Calculations on P substituting for Ni at the Σ5 (210)[001] symmetric tilt grain boundary in NiAl with the CsCl structure (Ni-site substitution, d = 0.3 Å from the GB plane, GB area per solute 0.73 nm²) with DFT-r2SCAN (remark: not checked against measurements) yield a segregation energy from a substitutional site in bulk NiAl (negative if bound) of -1.49 eV.